Calculated properties

Within SevenNet-l3i5 (machine-learned potential), ZrCr$_2$ (No. 227) (cell parameters taken from TaCr$_2$) (remark: without LO-TO splitting) is found to have a highest zone-center phonon of 420 cm-1.

ordered Sc$_{0.5}$Ga$_{0.25}$Al$_{0.25}$N (No. 10) was studied in DFT-PBEsol, where its formation energy equals -1.38 eV/atom.